Calculated properties

r2SCAN+rVV10 run on bare (100)-oriented copper surface, As atom (bonded to 3 H, and to Cu of the surface) of intact adsorbed AsH3, at a coverage of 0.99/nm² finished: As–H bond length = 1.51 Å, As–Cu bond length to the surface = 2.37 Å, vertical offset Δz from the highest non-H atom of the pre-adsorption surface = 2.5 Å